First-principles data

hexagonal GaN, Cr_Ga defect, charge 0, spin 3/2, about C1 symmetry, nucleus: Ga with 4 N at 1.95 to 1.96 Å, 3.2 Å from the atom with the most spin, mean of 2 alike
functional: DD-PBE0 on HSE06 geometries
nuclear quadrupole coupling constant (NQCC) of gallium-69: 2.81 MHz
spin-up minus spin-down electron count in the atom's Voronoi cell: 0.009 electrons

β-Ga2O3 [C2/m, no. 12], V_O defect, charge +1, spin 1/2, on the O site with 3 Ga at a mean 1.91 Å, about Cs symmetry, nucleus: Ga with 5 O at 1.90 to 2.03 Å, 3.49 Å from the atom with the most spin, mean of 2 alike
functional: PBEsol on HSE06 geometries
remark: this charge is never the stable one
nuclear quadrupole coupling constant (NQCC) of gallium-69: 27.6 MHz
spin-up minus spin-down electron count in the atom's Voronoi cell: 0.062 electrons

ZnGaInO4 [P2/m, no. 10], V_Zn–Hf_In center, Ga and Zn ordered in rows, charge 0, spin 1/2, on the In site with 6 O at a mean 2.19 Å, about C1 symmetry, nucleus: Ga with 5 O at 1.87 to 2.18 Å, 1.89 Å from the atom with the most spin
functional: PBEsol on HSE06 geometries
remark: this charge is never the stable one
nuclear quadrupole coupling constant (NQCC) of gallium-69: -7.60 MHz
spin-up minus spin-down electron count in the atom's Voronoi cell: -0.006 electrons